Computed values

wurtzite GaN, Ca-for-Ga substitution complexed with a Cd-for-Ga substitution, charge -1, spin 1/2, about Cs symmetry, nucleus: Ga with 4 N at 1.94 to 1.96 Å, 3.34 Å from the atom with the most spin by r2SCAN on HSE06 geometries (remark: the isotropic part lacks core polarization; in a test radical the isotropic part was over 25% off the all-electron value) → isotropic ⁶⁹Ga hyperfine coupling a -9.16 MHz, axial ⁶⁹Ga hyperfine coupling b (A∥ = a + 2b) 0.49 MHz